First-principles data

Compound	Space group	Case	Functional	Electron-phonon coupling λ in r2SCAN, with any correction for spin-orbit coupling
BaNi8P4	I4/m, No. 87	-	linear response in r2SCAN	0.37
β-SrSi2	-	-	linear response in r2SCAN	0.39
413 MAX phase AlTi4N3	-	-	linear response in r2SCAN	0.12
NiRu3Al4	Im-3m, No. 229	spin-orbit: if heavy	linear response in r2SCAN	0.15
Ba2Zn	I4/mmm	-	linear response in r2SCAN	0.50
Y5In2O2	Imma	-	linear response in r2SCAN	0.34
Y4NiS3	R-3m, No. 166	spin-orbit: if heavy	linear response in r2SCAN	0.75
A15 Mo3Ge	Pm-3n	-	linear response in r2SCAN	0.47